compound & space group & method & result \\
\hline
Cd2Ge2AsP3 & C2 & HSE06 hybrid DFT & computed band gap 1.35 eV \\
monoclinic K$_2$AgPu$_2$S$_6$ & C2/m, monoclinic & r2SCAN+rVV10 & formation energy -1.39 eV/atom \\
monoclinic Li$_2$Cu$_2$PaTe$_4$ & C2/m, monoclinic & r2SCAN+rVV10 & energy above hull 50 meV/atom; cohesive energy 3.89 eV/atom; density 6.42 g/cm³; formation energy with spin-orbit coupling -0.734 eV/atom \\
tetragonal Ca$_5$PdPt$_4$ & P4/mmm, tetragonal & r2SCAN meta-GGA & nearest neighbours (Ca–Pt) 2.98 Å; nearest neighbours (Ca–Pd) 3.05 Å \\
orthorhombic Cu$_2$SiSe$_3$ & Cmc2$_1$, orthorhombic & r2SCAN meta-GGA & mean Bader basin volume (Cu) 15.0 Å³; mean Bader basin volume (Si) 9.9 Å³; mean Bader basin volume (Se) 28.1 Å³ \\
tetragonal Ba$_4$ZnTiTa$_2$O$_{12}$ & P4/mmm, tetragonal & r2SCAN meta-GGA & gap slope with pressure -18.0 meV/GPa; computed gap slope with log volume 2.92 eV; hydrostatic bulk modulus 163 GPa \\
monoclinic Y$_3$Sc$_7$ & C2/m, monoclinic & r2SCAN meta-GGA & magnetic moment 0.00 μB/atom \\
Ba3La3YTe8 & R-3m & r2SCAN+rVV10 & interband ε2 (3 eV) 6.3; interband ε2 (5 eV) 8.7 \\
rhombohedral RbIn$_2$PuI$_6$ & R3, rhombohedral & r2SCAN+U & nearest neighbours (Pu–I) 3.11 Å; nearest neighbours (In–I) 3.44 Å; nearest neighbours (Rb–I) 3.61 Å \\
cubic Ru$_2$VGe & Fm-3m, cubic & r2SCAN + spin-orbit coupling & orbital moments (spins along a, Ru) 0.008 μB; orbital moments (spins along a, V) -0.009 μB \\
Cs4RbI5 & Immm & r2SCAN+rVV10 & nearest neighbours (Rb–I) 3.68 Å; nearest neighbours (Cs–I) 3.80 Å \\
monoclinic SnN$_2$S$_2$ & C2/m, monoclinic & r2SCAN+rVV10 shifted to the HSE06 gap & refractive index at long wavelengths 2.20; electronic permittivity 4.83; refractive index at 589 nm 2.31; birefringence at long wavelengths 0.175; birefringence at 589 nm 0.218; onset of direct absorption at 1 per μm 3.01 eV \\